Computed values

We ran PET-OMat-S (machine-learned potential) on CdHg4S2Se3 (space group I-4m2, No. 119) (remark: without LO-TO splitting) and found that its highest phonon wavenumber at q = 0 (without LO–TO splitting) is 241 cm-1. We ran PET-OMat-S (machine-learned potential) on La3IrPd2Sn3 (space group P-62m) (remark: without LO-TO splitting) and found that its highest phonon wavenumber at q = 0 (without LO–TO splitting) is 161 cm-1. We ran MACE-MPA-0 (machine-learned potential) on double perovskite MgLa2PtO6 (remark: without LO-TO splitting) and found that its highest phonon wavenumber at q = 0 (without LO–TO splitting) is 604 cm-1. When GaAl2AsSb2 (space group Cm, No. 8) is calculated with N12 (remark: without LO-TO splitting), the highest phonon wavenumber at q = 0 (without LO–TO splitting) is 346 cm-1.